The removal of one surface atom as SiBr4(g) on HBr-adsorbed Si(100) (θ = 3.4 HBr/nm², clean starting surface: p(2×2), buckled dimers) (cell area 1.18 nm²) was studied in rev-vdW-DF2//r2SCAN+rVV10 (remark: not checked against measurements; an upper bound), where its E_removal (easiest site found, any ligands from the surface) equals 6.72 eV.
Within ωB97X-D3(BJ), the reactant complex of the gas-phase protolysis Al(CH3)3 + H2O2 → Al(CH3)2(OOH) + CH4 (singlet) is found to have a d(H–C) for the bond formed by the reaction of 2.16 Å and a hydrogen-carbon bond order from Mayer analysis for the bond that the reaction forms of 0.06.
the gas-phase reaction Si(OCH3)3(CH2CH2CH3) + Si(OH)(CH3)(OSiH3)2 → Si(CH3)(OSiH3)2(OSi(OCH3)2(CH2CH2CH3)) + CH3OH (second reactant: a molecular model of a silanol beside a methyl; surface modeled: a low-k organosilicate) was studied in ωB97M-V//ωB97X-D3(BJ), where its Eckart tunneling correction factor for the highest transition state at 100 °C equals 1.7, its Eckart tunneling correction factor for the highest transition state at 200 °C equals 1.4, its Eckart tunneling correction factor for the highest transition state at 300 °C equals 1.2 and its Eckart tunneling correction factor for the highest transition state at 400 °C equals 1.2.
Within B3LYP-D4/C-PCM, the transition state in the aqueous oxidation of the Si-H bond of Si(GeH3)(SiH3)2-H (a cluster model of SiGe) by peracetic acid (3 further explicit waters, etchant at 1 mol/L, one-step oxidation; at this point: Si-O forms, H-O forms, Si-H breaks, O-O breaks and 2 H transfers) is found to have an internuclear distance of the scissile Si–H bond to the leaving group of 1.597 Å, an absolute value of the imaginary frequency of 781 cm⁻¹, a silicon–oxygen separation along the forming bond of 2.907 Å and an angle between the forming bond and the leaving-group bond of 9 degrees.
B_Si–B_Si in alpha-quartz SiO2 (charge -1, spin 1/2, about C1 symmetry, nucleus: O with 2 B at 1.59 to 1.61 Å, with the most spin) was studied in DD-PBE0 on HSE06 geometries, where its ¹⁷O A_iso equals -78.9 MHz, its axial component of the ¹⁷O hyperfine tensor, (A∥ − A_iso)/2 equals -140 MHz, its e²qQ/h for ¹⁷O equals -14.1 MHz and its local spin population from Voronoi analysis equals 0.929 electrons.
Within DFT-r2SCAN, an O atom (bonded to 2 In and 2 Zn; 3.85 Å from the defect) at an O vacancy (charge 0; the missing O was bonded to 3 In and 1 Ga; nearest metals In at 2.2 Å, Ga at 2.2 Å, In at 2.4 Å, In at 2.8 Å and In at 3.0 Å) in a-InGaZnO4 at a low density of 5.53 g/cm³ (remark: not checked against measurements; a learned potential made the glass; with the core hole its sign may differ) is found to have an O 1s binding energy shift without final-state effects, relative to the O average in the defect-free film of -0.14 eV and an initial-state chemical shift of the O 1s XPS binding energy from the same atom's defect-free value of 0.33 eV.
Within HSE06 ΔSCF on r2SCAN geometries, an O atom (neighbours Ga at 1.91 Å (which has 5 O), Zn at 1.94 Å (4 O), Zn at 2.07 Å (4 O), Zn at 2.22 Å (4 O); 3.93 Å from the defect) at an O vacancy (charge 0; the missing O was bonded to 3 In and 1 Ga; nearest metals Ga at 1.7 Å, In at 2.2 Å, In at 2.5 Å, In at 2.6 Å and Zn at 3.1 Å) in In-Ga-Zn oxide (amorphous, 1:3:2 metal atomic ratio) (remark: not checked against measurements; a learned potential made the glass) is found to have a core-electron binding energy shift ΔCEBE of O 1s from the O mean in the defect-free film of 0.22 eV.
The reaction H* + H* → H2(g) (recombinative desorption) at two neighbouring top atoms (Ga-H and Ga-H) on H-covered GaN(0001), strained by −3.0% in its plane (75% H coverage of the top-layer atoms, lateral cell area 0.99 nm²) was studied in transition-state theory on HSE06-D3(BJ)//r2SCAN+rVV10 (remark: r2SCAN+rVV10 missed its lab check on barriers), where its common logarithm of the reaction rate constant over the barrier (s⁻¹) at T = 700 °C equals 0.4, its common logarithm of the reaction rate constant over the barrier (s⁻¹) at T = 900 °C equals 2.8 and its common logarithm of the reaction rate constant over the barrier (s⁻¹) at T = 1100 °C equals 4.5.
Within DFT (LDA), perovskite-type PbTiO3 (film orientation: (001), biaxial strain: -3%, SG: P4mm, axes: pseudocubic, a ≤ b) (remark: not checked against measurements; functionals give different forms of the perovskite cell) is found to have a lattice parameter a of 3.805 Å, a unit cell parameter b of 3.805 Å, a cell length c of 4.202 Å, a formula unit volume V_fu of 60.85 Å3 and a mean angle subtended at a shared anion by adjacent octahedral cations of 165.5 degrees.
A Hf_i center in monoclinic HfO2 (net spin moment: 0 μB for charge +4, 1 μB for charge +3) was studied in DD-r2SCAN + one-dimensional multiphonon theory with HSE06 coupling (remark: an unsure charge correction; from an extrapolated curve; other routes probably dominate; such values missed their lab check badly, and real capture can be far faster), where its direct MPE electron capture cross section at 300 K (initial charge +4) equals 1.4e-23 cm².
the dissociation of adsorbed C2H5 into adsorbed CH3CH and H on the N/Ti-terminated TiN(100) surface was studied in harmonic transition-state theory on r2SCAN+rVV10//rev-vdW-DF2 (remark: the same calculation in rev-vdW-DF2 missed its lab check on barriers), where its log10 of the forward rate coefficient in s⁻¹ at 200 °C equals -9.1, its log10 of the forward rate coefficient in s⁻¹ at 300 °C equals -5.4, its log10 of the forward rate coefficient in s⁻¹ at 400 °C equals -2.8 and its log10(k_rev/s⁻¹) at 300 °C, per site at unit coverages equals 7.1.
Within a collision-limit estimate on CCSD(T)//PBE0-D3(BJ), the gas-phase reaction GeCl4 → GeCl3 + Cl (remark: not checked against measurements) is found to have a log10 k_∞ (s⁻¹), upper bound, 200 °C of -23.1, a log10 k_∞ (s⁻¹), upper bound, 300 °C of -16.0 and a log10 k_∞ (s⁻¹), upper bound, 400 °C of -11.0.